First-principles data

Task: estimate the r2SCAN+rVV10 result for P-for-N substitution at the (10-10) 180° domain wall of wurtzite-structure AlN (inversion domain boundary of zigzag IDB* type, charge state 0, wall area per defect 93 Å²).
Answer: shortest P bond length at the most stable site at the domain wall 2.18 Å, Bader charge of P at its most stable site at the domain wall -2.37 e, minimum P bond length in the lower-energy domain 2.18 Å and AIM charge of P (Bader partitioning) in the domain of lowest energy -2.37 e

Task: estimate the r2SCAN+rVV10 result for P-for-N substitution at the (10-10) 180° domain wall of wurtzite-structure GaN (inversion domain boundary of zigzag IDB* type, charge state 0, wall area per defect 99 Å²).
Answer: shortest P bond length at the most stable site at the domain wall 2.19 Å, Bader charge of P at its most stable site at the domain wall -1.11 e, minimum P bond length in the lower-energy domain 2.19 Å and AIM charge of P (Bader partitioning) in the domain of lowest energy -1.11 e